When a shorted capacitor of tetragonal (P4mm) PbTiO3 (001) between Pt(001) electrodes (21 cation planes thick, ending in TiO2, fcc Pt strained to fit the film, abrupt single-domain model, at the interface that the polarization points toward) is calculated with r²SCAN+rVV10 (remark: not checked against measurements), the Ti(film)–Pt(electrode) contacts per unit interface area is 26.6 per nm², the shortest Ti(film)–Pt(electrode) distance is 2.82 angstrom and the average Ti(film)–Pt(electrode) bond length is 2.82 angstrom.